1. ZrHfPb₂O₆ (space group R3, No. 146): DFT-PBEsol hole effective mass (harmonic mean over directions) 0.884 m_e, shear modulus (VRH average) 24.01 GPa, E_VRH 60.09 GPa, highest Gamma-point phonon wavenumber of the calculated cell 641.0 cm-1, excess enthalpy over a mechanical mixture of R-3 PbHfO₃ and R-3 PbZrO₃ 0.309 meV atom⁻¹, isotropic Poisson ratio (VRH) 0.252
2. K₄IBrCl₂F₄ (space group Amm2, No. 38): vdW-DF-cx hole effective mass (harmonic mean over directions) 2.000 m_e
3. PbCs₂Se₂O₈ (space group R-3m, No. 166): mBJ hole effective mass (harmonic mean over directions) 3.056 m_e
4. LuSbO₄ (space group I4₁/a, No. 88): vdW-DF2 (remark: doubtful) hole effective mass (harmonic mean over directions) 4.769 m_e
5. Na3AgAu2C6 (space group C2/m): DFT-PBEsol hole effective mass (harmonic mean over directions) 0.828 m_e, shear modulus (VRH average) 23.62 GPa, E_VRH 60.82 GPa, highest Gamma-point phonon wavenumber of the calculated cell 1992 cm-1, excess enthalpy over a mechanical mixture of P4/mmm NaAgC₂ and P4/mmm NaAuC₂ -1.705 meV atom⁻¹, isotropic Poisson ratio (VRH) 0.287
6. In₂RbCsCl₆ (space group Cm, No. 8): DFT-PBEsol (remark: doubtful) hole effective mass (harmonic mean over directions) 1.976 m_e
7. SiCO₂Cl (space group C2/m, No. 12): LMBJ (remark: doubtful) hole effective mass (harmonic mean over directions) 3.219 m_e
8. CdLiAgSiS₄ (space group I-4, No. 82): DFT-PBEsol hole effective mass (harmonic mean over directions) 1.080 m_e, shear modulus (VRH average) 18.98 GPa, E_VRH 51.00 GPa, single-crystal elastic constant C11 74.90 GPa, single-crystal elastic constant C12 51.46 GPa
9. W₂CdBaO₈ (space group I-4m2, No. 119): r2SCAN+rVV10 (remark: doubtful) hole effective mass (harmonic mean over directions) 2.374 m_e
10. Hf₂SnSiO₈ (space group P2/m, No. 10): DFT-PBEsol hole effective mass (harmonic mean over directions) 1.886 m_e, shear modulus (VRH average) 103.5 GPa, E_VRH 268.6 GPa, isotropic Poisson ratio (VRH) 0.298, polycrystalline longitudinal elastic wave velocity v_l 6.801 km s⁻¹
11. Mg₂SnK₂Te₄ (space group C2/m, No. 12): MS1 hole effective mass (harmonic mean over directions) 0.572 m_e
12. Li₃SbSeS₃ (space group Cm, No. 8): DFT-PBEsol (remark: doubtful) hole effective mass (harmonic mean over directions) 1.618 m_e
13. Sn₃P₄ (space group P-43m, No. 215): DFT (LDA) hole effective mass (harmonic mean over directions) 0.353 m_e
14. ZrS₂Br₂ (space group C2/m, No. 12): BEEF-vdW hole effective mass (harmonic mean over directions) 3.240 m_e, shear modulus (VRH average) 8.25 GPa, E_VRH 21.27 GPa, isotropic Poisson ratio (VRH) 0.290
15. PtRbO₆I (space group P312, No. 149): WC (remark: doubtful) hole effective mass (harmonic mean over directions) 3.447 m_e
16. Zn₅Cd₂Te₇ (space group R3m, No. 160): r2SCAN+D3(BJ)-ATM hole effective mass (harmonic mean over directions) 0.309 m_e
17. Hf₃S₅Te (space group P31m, No. 157): rVV10 hole effective mass (harmonic mean over directions) 0.608 m_e, shear modulus (VRH average) 21.68 GPa, E_VRH 53.41 GPa, single-crystal elastic constant C11 119.2 GPa, single-crystal elastic constant C12 23.28 GPa
18. Pb₂TlRbCl₆ (space group R3, No. 146): DFT-r2SCAN hole effective mass (harmonic mean over directions) 0.481 m_e
19. YRa₂AsO₆ (space group Fm-3m, No. 225): BEEF-vdW (remark: doubtful) hole effective mass (harmonic mean over directions) 1.749 m_e
20. GaAgZr (space group F-43m, No. 216): DFT-r2SCAN (remark: doubtful: the gap is so narrow that the bands may be inverted) hole effective mass (harmonic mean over directions) 0.857 m_e
21. beta-tritin tetranitride (space group P6₃/m, No. 176): HLE17 (remark: doubtful) hole effective mass (harmonic mean over directions) 3.412 m_e
22. lithium yttrium tetrafluoride (space group P4/mmm, No. 123): TPSS hole effective mass (harmonic mean over directions) 2.426 m_e
23. La₄Se₅S (space group P-1, No. 2): DFT-r2SCAN hole effective mass (harmonic mean over directions) 1.100 m_e, shear modulus (VRH average) 18.68 GPa, E_VRH 48.55 GPa, isotropic Poisson ratio (VRH) 0.300, polycrystalline longitudinal elastic wave velocity v_l 3.693 km s⁻¹
24. SnGeSeTe (space group Pmc2₁, No. 26): optB86b-vdW hole effective mass (harmonic mean over directions) 0.284 m_e
25. KCs₃H₄ (space group Pm-3m, No. 221): DFT-PBEsol hole effective mass (harmonic mean over directions) 0.580 m_e, shear modulus (VRH average) 7.88 GPa, E_VRH 19.06 GPa, single-crystal elastic constant C11 26.71 GPa, single-crystal elastic constant C12 3.01 GPa, single-crystal elastic constant C44 5.96 GPa
26. GdTeF (space group P4/nmm, No. 129): DFT-HSE06 hole effective mass (harmonic mean over directions) 0.332 m_e, largest atomic spin magnetic moment 7.007 μ_B
27. ZnCd₃Mg₂S₆ (space group C222, No. 21): DFT (LDA) hole effective mass (harmonic mean over directions) 0.387 m_e
28. Li₃Fr₂I₂Br₃ (space group C2/m, No. 12): r2SCAN+D3(BJ)-ATM hole effective mass (harmonic mean over directions) 1.176 m_e
29. SrCaSn4Se6 (space group C2/m): r2SCAN+rVV10 hole effective mass (harmonic mean over directions) 0.159 m_e
30. Cd₄SrSe₂S₃ (space group Immm, No. 71): r2SCAN+rVV10+SOC hole effective mass (harmonic mean over directions) 0.484 m_e
31. VCoSi (space group F-43m): DFT (LDA) hole effective mass (harmonic mean over directions) 0.630 m_e, shear modulus (VRH average) 117.3 GPa, E_VRH 299.3 GPa, single-crystal elastic constant C11 368.4 GPa, single-crystal elastic constant C12 148.8 GPa
32. InCaO₂I (space group C2/m, No. 12): DFT (LDA) hole effective mass (harmonic mean over directions) 0.882 m_e, shear modulus (VRH average) 21.24 GPa, E_VRH 57.25 GPa, isotropic Poisson ratio (VRH) 0.348, polycrystalline longitudinal elastic wave velocity v_l 4.150 km s⁻¹